First-principles data

SiO₂(101) surface (α-cristobalite) bearing 4.9 OH/nm² as single silanols, reaction O-Zr(C5H5)(NMe2)2* + O3 → O-Zr(C5H5)(NMe2)(NMeCH2-OOOH)* (oxidant's insertion; following O-H* + ZrCp(NMe2)3 → O-Zr(C5H5)(NMe2)2* + HNMe2; the grafted Zr is bonded to one O of the surface), 1.63 nm² supercell by rev-vdW-DF2//r2SCAN+rVV10 (remark: not checked against measurements; an electron probably moves on adsorption; the surface has already gained unpaired spins) -> adsorption energy before reaction, E(adsorbed) − E(separated) -0.83 eV
amorphous HfO₂ with 6.7 OH per 100 Å² of surface, reaction O-H* + HfCp(NMe2)3 → O-Hf(C5H5)(NMe2)2* + HNMe2 (HfCp(NMe2)3 = (cyclopentadienyl)tris(dimethylamido)hafnium) at a full inhibitor layer of methanethiol (bound by MeSH + OH* → CH3S* + H2O; 3.3 per nm²), surface cell area 1.19 nm² by r2SCAN+rVV10 (remark: not checked against measurements; a spectator ligand has slipped on or left its metal; one patch of a glass that a learned potential made; the top may be a constrained point on the way into the layer) -> E_TS − E(separated reactants) 0.78 eV, reaction barrier from the adsorbed state 1.80 eV, inhibitor-induced shift in transition-state energy (inhibited minus uninhibited surface, each at its best site) 2.51 eV
InGaZnO4 (space group P2/m), Li on Zn's site next to N on O's site, Ga and Zn ordered in rows, charge +3, spin 1/2, on the O site with 2 Ga and 2 Zn at a mean 1.99 Å, about C1 symmetry, nucleus: N with 2 O at 1.32 to 1.38 Å and 1 Li at 1.86 Å, part of the defect and with the most spin by HSE06 -> isotropic hyperfine parameter A_iso of ¹⁴N 40.0 MHz, dipolar hyperfine coupling T of ¹⁴N (A∥ = A_iso + 2T) 39.4 MHz, ¹⁴N NQCC 5.22 MHz, quadrupolar asymmetry parameter η_Q 0.40, atomic spin population (Voronoi partitioning) 0.619 electrons, net s-electron spin within the atom's projector augmented-wave sphere 0.022 electrons
bond scission of adsorbed CH₃C(CH₂)OH that gives CH₃C(CH)OH* and H* on ruthenium (101̄1) by rev-vdW-DF2 -> C-H bond length in the transition state (breaking bond) 1.60 Å, magnitude of the imaginary vibrational wavenumber at the saddle point, slab kept rigid 826 cm⁻¹, net charge on the adsorbate at the saddle point (Bader partitioning) -0.35 e, ZPE(TS) − ZPE(reactant state) -0.12 eV
Si(100)-(2×1):NH₂,H with one NH₂ and one H per dimer and the NH₂ groups aligned along one side of the row, reaction N-H* + Hf(NEtMe)4 → N-Hf(NEtMe)3* + HNEtMe (first ligand exchange), 1.18 nm² supercell by ωB97M-V//r2SCAN+rVV10 (remark: r2SCAN+rVV10 missed its lab check on barriers) -> overall kinetic barrier for reaction and desorption (largest cumulative climb between any state and a later one) 0.54 eV
an isolated pair of neutral H and Ba atoms, lowest electronic state found, positive if the Ba end is positive by scalar-relativistic r2SCAN -> dipole at 0.25 Å internuclear separation 0.56 D, dipole at 0.3 Å internuclear separation 0.68 D, dipole at 0.35 Å internuclear separation 1.15 D, dipole at 0.4 Å internuclear separation 0.06 D, dipole at 0.45 Å internuclear separation 0.90 D, dipole at 0.5 Å internuclear separation 0.58 D
W(110) at a terrace loading of 0.9 O/nm², etch step *WO2 + *O → WO3(g) (the W is an adatom, and takes O from the terrace), 1.13 nm² supercell by r2SCAN+rVV10 -> r(W-O) at the TS, bond formed 2.97 Å, W–O separation at the saddle point (shortest of 3 bonds broken in the reaction) 1.97 Å, length of the longest of 3 scissile W-O bonds in the transition-state geometry 3.95 Å, lower bound on the magnitude of the transition-state imaginary frequency 217 cm⁻¹